First-principles data

## gaseous LuO⁺, singlet, cation of: lutetium monoxide
ωB97X-D3(BJ) results
zero-point energy: 0.060 eV
harmonic frequency: 962 cm-1

## gaseous NbF5(NH3)⁺, doublet, in loosely held pieces, cation of: amminepentafluoroniobium
ωB97X-D3(BJ) results
zero-point energy: 1.247 eV

## gaseous AuCl(NH3), name: amminechlorogold
ωB97X-D3(BJ) results
zero-point energy: 1.102 eV
min. harmonic vib. freq.: 129 cm-1
highest ν_harm: 3608 cm-1

## gaseous Ir(C5Me5)(cod), name: (1,5-cyclooctadiene)(pentamethylcyclopentadienyl)iridium
ωB97X-D3(BJ) results
zero-point energy: 11.142 eV

## gaseous AlMe2(nBu), name: butyldimethylaluminium
ωB97X-D3(BJ) results
zero-point energy: 5.284 eV

## gaseous MoCl6, name: molybdenum hexachloride
ωB97X-D3(BJ) results
zero-point energy: 0.220 eV
min. harmonic vib. freq.: 46 cm-1
highest ν_harm: 426 cm-1

## gaseous ZrH2Cl⁺, singlet, cation of: chlorodihydridozirconium
ωB97X-D3(BJ) results
zero-point energy: 0.347 eV

## gaseous CCl2Br⁺, singlet, cation of: bromodichloromethyl radical
ωB97X-D3(BJ) results
zero-point energy: 0.224 eV